Simulation summary

Q: What does r²SCAN+rVV10//rev-vdW-DF2 give for the reaction 1/2 [RhCl(CO)2]2(g) + 1/4 N2H4(g) → Rh(s) + 2 CO(g) + 1/4 N2(g) + HCl(g) (remark: this method missed its lab check, putting depositions too far uphill)?
A: The reaction free energy at 200 °C with each gas at 1 bar is -0.09 eV and the reaction free energy at 300 °C with each gas at 1 bar is -0.43 eV.

Q: What does HSE06 give for Pt on Si's site in 4H-SiC [P63mc] (4H polytype, charge 0, spin 1, on the hexagonal site of Si, about Cs symmetry, nucleus: C with 3 Si at 1.85 to 1.90 Å and 1 Pt at 2.03 Å, 2.03 Å from the atom with the most spin, mean of 2 alike) (remark: the ground state is unsure)?
A: The ¹³C Fermi contact term a is 3.61 MHz, the b(¹³C) (where A∥ = a + 2b) is 4.70 MHz, the spin density integrated over the atom's Voronoi cell is 0.136 electrons, the s-projected spin magnetization within the atom's PAW sphere is 0.003 electrons and the net p-electron spin within the atom's projector augmented-wave sphere is 0.061 electrons.

Q: What does r²SCAN on HSE06 geometries give for the Cd_Ga–Sn_Ga pair in wurtzite gallium(III) nitride (charge +1, spin 1/2, about Cs symmetry, nucleus: Ga with 4 N at 1.93 to 1.95 Å, 1.95 Å from the atom with the most spin, mean of 2 alike) (remark: the isotropic part lacks core polarization; in a test radical the isotropic part was over 25% off the all-electron value)?
A: The Fermi contact term for ⁶⁹Ga is -71.7 MHz and the anisotropic part (A∥ − a_iso)/2 of the ⁶⁹Ga hyperfine interaction is 1.82 MHz.

Q: What does r²SCAN+rVV10 give for a loss peak (mostly the bend of OH bonded to two Zr) in the infrared difference spectrum (after less before, reacting groups only, field normal to the surface, 20 cm-1 line width) of the step O-H* + SiMe3(NMe2) → O-SiMe3* + HNMe2 on hydroxylated (001)-oriented monoclinic ZrO2 surface with 7.5 × 10¹⁴ bridging OH/cm² (computational cell 1.1 nm² in area) (remark: such values missed their lab check in r2SCAN+rVV10; the product may have lower forms)?
A: The harmonic vibrational frequency is 1033 cm^-1.